DFT results

| Compound | Case | Theory | Remark | Result |
|---|---|---|---|---|
| dried amorphous SiO2, with strained, exposed Si and 1.4 free OH per nm² | O atom (in C4H10O3P; bonded to H and P) of reacted BuPO3H2 (split into C4H10O3P (on Si) and H (on O)), coverage 0.69 per nm² | HSE06 ΔSCF on r2SCAN+rVV10 geometries | its lab check passed, but had no case like this; one small patch, and a learned potential made the glass; the surface is metastable, as it has a lower form; other products may be lower | core-level O 1s binding energy (from the vacuum level of the adsorbate-free surface, calibrated to one measured line) 539.81 eV; core-level O 1s binding-energy shift (relative to the substrate's own line) 1.65 eV |
| hydroxylated monoclinic HfO2(-111) surface (2.3 terminal OH/nm², 2.3 bridging OH/nm²) | O atom (bonded to C, and to Hf of the surface) of intact adsorbed butanal, coverage 0.76 per nm² | r2SCAN ΔSCF on r2SCAN+rVV10 geometries | its lab check passed, but had no case like this; a bond of the surface opens | core-level O 1s binding energy (from the vacuum level of the adsorbate-free surface, calibrated to one measured line) 535.65 eV; core-level O 1s binding-energy shift (relative to the substrate's own line) 0.45 eV; initial-state part of the O 1s shift (relative to the substrate's own line) -0.32 eV; final-state (screening) part of the O 1s shift (relative to the substrate's own line) 0.77 eV |